DFT results

According to LDA, β-GaAlO3 has a minimum distance between any two atoms of 1.819 Å. At the GGA-PBEsol level, W2MoGeSi5 [Cm] shows a minimum distance between any two atoms of 2.581 Å. According to r²SCAN, intermetallic Ta2W2Mo [Cm, monoclinic] has a minimum distance between any two atoms of 2.745 Å. According to GGA-PBE, ordered In0.25Ga0.25Al0.5N [Cm, monoclinic] has a minimum distance between any two atoms of 1.881 Å.